Computed values

r2SCAN predicts that an O atom (bonded to 2 In and 1 Ga; 3.93 Å from the defect) at an O vacancy holding one H (charge +1; as H on metal; the missing O was bonded to 1 In and 2 Ga; nearest metals In at 2.0 Å, Ga at 2.7 Å, Ga at 2.9 Å, Zn at 3.2 Å and Zn at 3.3 Å) in low-density amorphous structure of InGaZnO<sub>4</sub> at 4.75 grams per cubic centimetre (remark: not checked against measurements; a learned potential made the glass; includes a lasting rearrangement of the glass; without the cell's charged background, about 0.2 eV higher per unit of positive charge; with the core hole its sign may differ) has an initial-state oxygen 1s core-electron binding energy minus its mean value in the film without defects of -0.11 eV and an initial-state ΔBE(O 1s) vs. the same atom without the defect of 0.14 eV.